monoclinic AlNbO4(110) (space group C2/c) (8.6 Å film) was studied in r2SCAN, where its ionization potential (IP) equals 6.5 eV.
orthorhombic ordered Sn0.25Ge0.75(010) (space group Imm2) (13.7 Å film, hydrogen-capped) was studied in HSE06, where its ionization potential (IP) equals 4.5 eV.
Within PBEsol, cubic Cs3CoH6(110) (space group Fm-3m) (9.3 Å film) is found to have an ionization potential (IP) of 2.5 eV.
Within HSE06+D3(BJ), a 2D slab of trigonal PtSSe (space group P-3m1) (2 layers) (remark: doubtful: this k-mesh is coarse for a metal) is found to have an ionization potential (IP) of 6.5 eV.
Within r2SCAN, the Al_{Mo} defect in a sheet of MoTe2 (1 in 12) is found to have an ionization potential (IP) of 5.0 eV.
Within mBEEF, rhombohedral LiLa2TaO6(11-20) (space group R-3) (11.3 Å film) (remark: doubtful: the cells may differ in a second way, such as a distortion that only some of them made, so their differences needn't come from the stated change) is found to have an ionization potential (IP) of 6.9 eV.
The (101) surface of LaZnPO (space group P4/nmm) (10.9 Å film) was studied in r2SCAN+D3(BJ), where its ionization potential (IP) equals 2.9 eV.
Within HISS, orthorhombic SrHN(001) (space group Cmcm) (10.8 Å film) is found to have an ionization potential (IP) of 3.6 eV.
tetragonal Rb4GaI5(100) (space group I4) (5.6 Å film) was studied in HSE06, where its ionization potential (IP) equals 5.5 eV.
monoclinic CsPdBr3(010) (space group C2/m) (10.7 Å film) was studied in mBEEF, where its ionization potential (IP) equals 6.7 eV.
monoclinic K2HgSeTe(010) (space group P21/m) (9.1 Å film) was studied in LDA, where its ionization potential (IP) equals 4.7 eV.
A (010) slab of CaInBr3 (about 14 Å thick, with Li for the outermost In) was studied in HSE06, where its ionization potential (IP) equals 6.5 eV.
Within r2SCAN, monoclinic Ti2Te3(100) (space group C2/m) (6.0 Å film) is found to have an ionization potential (IP) of 4.5 eV.
Within r2SCAN, the (100) surface of γ-TeO2 (space group P212121) (4.3 Å film) is found to have an ionization potential (IP) of 6.3 eV.
The (100) surface of PbSnS2 (space group Pmmn) (8.2 Å film) was studied in WC, where its ionization potential (IP) equals 4.5 eV.
Within LDA, the (100) surface of K3Na2I5 (space group Immm) (9.5 Å film) is found to have an ionization potential (IP) of 5.6 eV.
Within r2SCAN+D3(BJ), tetragonal RbNa2TaSe4(100) (space group I-42m) (3.8 Å film) is found to have an ionization potential (IP) of 5.7 eV.
A 2D slab of In2Si2TeS5 was studied in PBEsol (remark: doubtful), where its ionization potential (IP) equals 6.1 eV.
Within HSE12, hexagonal CsVI3(10-10) (space group P63/mmc) (20.7 Å film) (remark: not the ground state) is found to have an ionization potential (IP) of 5.6 eV.
monoclinic ordered Ga0.4Al0.6As(010) (space group Cm) (8.0 Å film) was studied in r2SCAN, where its ionization potential (IP) equals 5.5 eV.
Within mBEEF, a (010) slab of CaZrO3 (about 10 Å thick (on the ordered crystal's own axes), with Zn for the outermost Ca) is found to have an ionization potential (IP) of 6.4 eV.
Within TASK, the (100) surface of KHBr2 (space group I4/mcm) (10.9 Å film) is found to have an ionization potential (IP) of 7.2 eV.
orthorhombic In2Ga3As3Sb2(100) (space group Imm2) (6.3 Å film) was studied in HSE06, where its ionization potential (IP) equals 5.1 eV.
monoclinic SrY2F8(001) (space group C2) (15.4 Å film) was studied in HSE12, where its ionization potential (IP) equals 9.9 eV.